First-principles data

compound & space group & case & theory & remark & result & experimental value \\
\hline
InAl2P3 & P3m1 & neutral P vacancy (next to 1 Al and 3 In), under -2.4% of biaxial strain in the (0001) plane ({111} on the underlying cubic axes), 24-atom cell, from the pure elements & r2SCAN+D3(BJ)-ATM & - & E_f 2.2 eV & - \\
Nb2CO2Se & P21 & neutral Nb vacancy (next to 2 C and 2 O), 24-atom cell, from the pure elements & GGA-PBEsol & - & E_f 3.7 eV & - \\
beta-quartz-type BeF2 & - & Sb_Be, substituted fraction x = 1/9 & GGA-PBEsol & doubtful & largest atomic spin magnetic moment 0.170 μB & - \\
monoclinic SrSnS2 & P21/c, #14 & - & rSCAN & - & computed energy gap 1.5 eV & - \\
Ga3Al2NP4 & R3m & - & GGA-PBEsol & - & lowest optical-branch frequency at the BZ center (negative for an imaginary mode) 57.23 cm^-1 & - \\
monoclinic In4AlGaP3As3 & Cm, #8 & - & TPSS & - & computed energy gap 0.4 eV & - \\
Mg4SiGe & R-3m & - & GGA-PBEsol & - & ΔEf -0.2 eV atom⁻¹ & - \\
tetragonal Nb3B2 & P4/mbm, #127 & (100)-oriented surface, thickness t = 6.2 Å & DFT-LDA & - & work function φ 4.2 eV & Nb3B2 (P4/mbm): work function 3.37 eV (298 K) \\